When Ag on the Cu site (Ag(Cu)) in stannite-type Cu2HgGeS4 (1 out of 8) is calculated with DFT (PBEsol), the length of lattice vector a is 5.493 Å, the lattice constant c is 10.52 Å, the average of the 4 shortest interatomic distances from the doping site is 2.460 Å and the volume change per atom is 1.684 %.

We ran PW91 on tetragonal ordered Ba0.5Sr0.5O in P4/mmm (remark: doubtful: it includes the strain energy of another functional's geometry) and found that its enthalpy of formation is -2.59 eV/atom.

When Ga on the Zn site (Ga(Zn)) in zinc-blende ZnO (1 out of 16) is calculated with DFT (PBEsol), the length of lattice vector a is 4.568 Å, the average of the 4 shortest interatomic distances from the doping site is 1.884 Å and the volume change per atom is 0.647 %.

We ran rev-vdW-DF2 on a (001)-cut slab of MoSi2 (~8 Å thick, outermost Si replaced by Ge) and found that its density of states within about 0.2 eV of the Fermi energy is 0.582 states/eV per atom.

When a (10-10) film of K2RhF6 (about 10 Å thick, with Rb for the outermost K) is calculated with AM05, the workfunction is 4.63 eV.

We ran r2SCAN meta-GGA on hexagonal TiO2 in P6_222 (remark: doubtful) and found that its directionally averaged hole effective mass (harmonic mean) is 1.735 m0. As measured, TiO2 (anatase, I41/amd) has a hole mass of 0.8 m_e.

When HgP4 in P21/c is calculated with r2SCAN meta-GGA, the atomic volume is 21.7 Å³/atom.

We ran DFT-LDA on Sb on the Ge site (Sb(Ge)) (site 2 of 5) in monoclinic ordered Si0.5Ge2.5N4 in Pm (20% Sb-doped) (remark: doubtful: the moment doesn't fit the electron count, so bands are partly filled on this k-mesh) and found that its net spin magnetization integrated over the cell is 0.817 Bohr magnetons and its maximum local spin moment is 0.137 Bohr magnetons.

When the neutral S vacancy (V(S)) in 2H-LiNbS2 in P6_3/mmc (vs. pure elements, 32 atoms/cell) is calculated with DFT (PBEsol), the E_form is 3.89 eV.

We ran DFT (PBEsol) on the (111) facet of cuprite-type Ag2O (film 8.1 angstroms in thickness) and found that its conduction band minimum below the vacuum level is 4.56 eV.

When the (001) surface of Hf3C2N in I4/mmm (6.9 Å film) is calculated with DFT (PBEsol), the workfunction is 3.43 eV.

When a 2D form of epsilon-InSe (1-layer) is calculated with PBE+D3(BJ), the enthalpy of formation is -0.42 eV/atom.

We ran r2SCAN meta-GGA on Cl on the Se site (Cl(Se)) (next to 1 Mg and 3 Zn) in monoclinic MgZn2SeTe2 in Cm (25% Cl-doped) (remark: doubtful: the cells may differ in a second way, such as a distortion that only some of them made, so their differences needn't come from the stated change) and found that its average of the 4 shortest interatomic distances from the doping site is 3.165 Å and its volume change per atom is 3.515 %.

We ran PET-OMat-S (machine-learned potential) on Al2Ga4P3As3 in P1 and found that its Hill-averaged shear modulus G_H is 42.90 GPa, its Hill Young's modulus E_H is 106.5 GPa, its highest phonon frequency at q = 0 for the cell used in the calculation is 408.5 cm-1, its polycrystalline Poisson's ratio ν (Hill average) is 0.241, its empirical Vickers hardness estimate is 6.478 GPa and its polycrystalline longitudinal sound velocity is 5.577 km s⁻¹.

We ran r2SCAN meta-GGA on the (110) facet of tetragonal Sr2SnBiP2 in P4mm (film 9.4 angstroms in thickness) and found that its calculated E_gap is 0.00 eV.

We ran DFT (PBE) on the (11-20) facet of rhombohedral Ge2Si3C3Sn2 in R3m (film 5.4 angstroms in thickness) and found that its mean NN distance is 1.993 Å, its slab thickness d between the centres of the outermost atoms is 4.741 Å and its shortest nearest-neighbor distance is 1.371 Å.